Computed values

With TASK, we obtain for a regular Si-Si bond with added NH near the interface of SiO2 on relaxed Si0.25Ge0.75(001) (0.7 Å into the Si0.25Ge0.75 from interface 2) (remark: one site in one model; one charge is only metastable; a lower structure may be missing; its rebonding leaves an atom further out short of a bond; the same calculation in HSE06 missed its lab check) a (0/-1) charge transition level above the VBM of Si₀.₂₅Ge₀.₇₅ of 2.33 eV, a (0/-2) charge transition level above the VBM of Si₀.₂₅Ge₀.₇₅ of 1.64 eV and a (-1/-2) charge transition level above the VBM of Si₀.₂₅Ge₀.₇₅ of 0.96 eV.